DFT results

At the r²SCAN level, SnYK [P4/nmm] shows a density of 3.43 g/cm³ and a cohesive energy of 3.26 eV/atom.